Simulation summary

crystal; space group; case; theory; computed band gap [eV]
Fe2Co2In; R-3m; -; HSE03; 0.00
Cs2AuH5; I4mm; -1% (001) biaxial strain; HSE06; 2.31
Mo3Pt2; P63/mmc; -; r2SCAN; 0.00
CFN; Pmmn; pressure: 1.5 GPa; DD-r²SCANH; 10.25
La4PdPt3Si4; P1; atomic ordering with Cm symmetry; PBEsol+DMFT; 0.00
Ti2RhNiAg2Al2; P-4m2; -; vdW-DF3-opt2; 0.00
Pd6Se; R-3m; uniaxial strain ∥ [1-100]: -1%; r2SCAN; 0.00
C10H10Br2N2; P-1; pressure: 2 GPa; HISS; 2.32
In6AlP2Sb5; R3m; -; PBEsol; 0.00
ScIn2Ga2N5; R3m; -; PBEsol; 0.61
AlBPSb; Pm; -1% biaxial strain in the (001) plane; HSE06; 0.00
Ni3AgCuIn3; Pmm2; same cell size and shape as Ni3AgCuAl3; LDA; 0.00
SrPtP6; C2/m; -; r2SCAN; 0.47
Zr3S2Se4; P3m1; -; HSE06+D3(BJ); 1.02
Pt3Pd4; R3; same cell size and shape as Pt3Ni4; HSE06; 0.00
CoCu3; Cmcm; ↑↑↓↓ spin order; HISS; 0.00